Calculations on dissociative electron attachment to gas-phase MoF5(SH) forming SH⁻ and MoF5 with B2GP-PLYP-D3(BJ)//ωB97X-D3(BJ) (remark: not checked against measurements) yield a thermochemical threshold Eth(0 K) of -0.71 eV.